Computed values

At the r²SCAN+rVV10 level, OH adsorbed on fluorinated bixbyite In2O3(111), with 3.4 bridging F per nm² (coverage 0.56 per nm², intact) shows a shortest bond from adsorbate O to surface In of 2.27 Å and a largest change in O-H bond length on adsorption of -0.002 Å.